Calculated properties

InAlP2:Mg (P-4m2, [Mg] = 3.4×10²⁰ cm⁻³, 3.12% of In sites), long-range-ordered alloy, regularly spaced neutral dopants, constrained to the pristine r2SCAN cell, no SO coupling by r²SCAN (remark: not checked against measurements) -> height of the conduction valley at 0.21 of the Γ-to-Z distance above the conduction band minimum in the pristine host 0.133 eV, doped-minus-undoped energy of the conduction valley at 0.21 of the way from Γ to Z relative to the conduction band edge -0.004 eV, E_C,R − E_CBM (undoped host) 0.264 eV, shift on doping of the R conduction valley relative to the conduction band minimum 0.005 eV
Sn-doped InAlP2 (P-4m2, 1.4×10²¹ cm⁻³, 12.5% of In sites substituted), long-range-ordered alloy, regularly spaced neutral dopants, constrained to the pristine r2SCAN cell, no SO coupling by HSE06 on r2SCAN geometries (remark: not checked against measurements) -> height of the conduction valley at 0.21 of the Γ-to-Z distance above the conduction band minimum in the pristine host 0.135 eV, doped-minus-undoped energy of the conduction valley at 0.21 of the way from Γ to Z relative to the conduction band edge -0.027 eV, E_C,R − E_CBM (undoped host) 0.323 eV
Ge-doped InAlP2 (P-4m2, 1.4×10²¹ cm⁻³, 12.5% of In sites substituted), long-range-ordered alloy, regularly spaced neutral dopants, constrained to the pristine r2SCAN cell, no SO coupling by HSE06 on r2SCAN geometries (remark: not checked against measurements) -> height of the conduction valley at 0.21 of the Γ-to-Z distance above the conduction band minimum in the pristine host 0.136 eV, E_C,R − E_CBM (undoped host) 0.327 eV
InAlP2:Si (space group P-4m2) with Si substituting 1.56% of P, [Si_P] = 3.4×10²⁰ cm⁻³, long-range-ordered alloy, regularly spaced neutral dopants, constrained to the pristine r2SCAN cell, no SO coupling by TASK on r2SCAN geometries (remark: not checked against measurements) -> height of the conduction valley at 0.21 of the Γ-to-Z distance above the conduction band minimum in the pristine host 0.109 eV, doped-minus-undoped energy of the conduction valley at 0.21 of the way from Γ to Z relative to the conduction band edge 0.000 eV, E_C,R − E_CBM (undoped host) 0.103 eV, shift on doping of the R conduction valley relative to the conduction band minimum 0.006 eV